Calculated properties

crystal & case & functional & remark & harmonic vibrational frequency of the O-H stretch [cm^-1] & O-H bond length [Å] & Bader charge of H [e] \\
\hline
H interstitial in low-density amorphous InGaZnO4 (5.53 g/cm³) & q = -1, O–H group with O–In = 2.16, 2.47, 2.49 Å and H···O = 2.26 Å to the next O & r²SCAN & a learned potential made the glass; this method's wavenumbers just missed their lab check & 3638 & 0.971 & 0.56 \\
H_i defect in amorphous In-Ga-Zn oxide, cation ratio In:Ga:Zn = 2:2:1 & defect charge +1, hydroxyl bridging Ga and Zn via its O, with bonds of 1.92 and 2.00 Å respectively, H to next O 1.74 Å & r²SCAN & a learned potential made the glass; this method's wavenumbers just missed their lab check & 3164 & 0.995 & 0.63 \\